{"formula": "Ti5VGa6", "sg": "Immm", "case": "(001) surface, 17.5 Å film", "xc": "BEEF-vdW", "D(E) averaged from about 0.2 eV below to about 0.2 eV above E_F [states/eV per atom]": 0.755}
{"formula": "V2MoFe", "sg": "Fm-3m", "case": "(110) facet, t_film = 8.3 Å", "xc": "mTASK", "D(E) averaged from about 0.2 eV below to about 0.2 eV above E_F [states/eV per atom]": 0.738}